DFT results

[rVV10] nitrosyl chloride (P2₁/c, No. 14), at 6 GPa (remark: without LO-TO splitting): highest zone-center phonon = 1893 cm-1
[HSE06 hybrid DFT] calcium nickel gold nitride (Ca₂NiAuN) (P4/mmm, No. 123): theoretical band gap = 0.00 eV
[DFT (PBEsol)] aluminum gallium arsenide (Al₂GaAs₃) (R3, No. 146), on the lattice of Al2GaP3 (remark: without LO-TO splitting): highest zone-center phonon = 406 cm-1
[TM] AlB2-type CaSi2 (P6/mmm): density of states within about 0.2 eV of the Fermi level = 0.494 states/eV per atom, mean Fermi velocity = 6.932 10⁵ m/s
[PBEsol+DMFT] lanthanum titanium nitride (LaTiN₂) (P4/mmm, No. 123), on the lattice of LaMoN2: theoretical band gap = 0.00 eV
[HSE06 hybrid DFT] BaIrRhB2 (I-4m2): bulk modulus = 104 GPa
[DFT-LDA] RuIr intermetallic (P4/nmm, No. 129), on the lattice of RuNi: density of states within about 0.2 eV of the Fermi level = 0.720 states/eV per atom, mean Fermi velocity = 7.600 10⁵ m/s
[DFT (PBEsol)] lanthanum lutetium scandium oxide (La₆LuScO₂) (Fm3̄m, No. 225), +1% biaxial strain in the (001) plane: density of states within about 0.2 eV of the Fermi level = 0.863 states/eV per atom, energy relative to the unstrained cell = 1.689 meV/atom, mean in-plane stress, positive in tension = 1.021 GPa
[DFT (PBEsol)] LaSi2 (I41/amd), on the lattice of YSi2 (remark: without LO-TO splitting): highest zone-center phonon = 469 cm-1
[r2SCAN meta-GGA] MnPb₂ intermetallic (I4/mcm, No. 140): volume = 24.8 Å³/atom
[MACE-MPA-0 (machine-learned potential)] cadmium silver tin telluride (CdAg₂SnTe₄) (I4̄2m, No. 121), on the lattice of CuAg2SnTe4 (remark: without LO-TO splitting): highest zone-center phonon = 188 cm-1
[MS0] potassium cadmium indium selenide (KCd₂InSe₄) (I4̄2m, No. 121), +3% biaxial strain in the (001) plane (remark: doubtful: it relaxed to a cell whose proportions differ from the given one's by over 8%): theoretical band gap = 0.97 eV
[r2SCAN meta-GGA] platinum zinc antimonide (Pt₆ZnSb) (Fm3̄m, No. 225): density of states within about 0.2 eV of the Fermi level = 0.596 states/eV per atom
[DFT (PBEsol)] NaScO2 (I41/amd): theoretical band gap = 3.47 eV
[DFT-LDA] Cd₃SSe₂ (I4̄m2, No. 119) (remark: without LO-TO splitting): highest zone-center phonon = 266 cm-1
[r2SCAN meta-GGA] Al₅N₄As (Imm2, No. 44): volume = 12.1 Å³/atom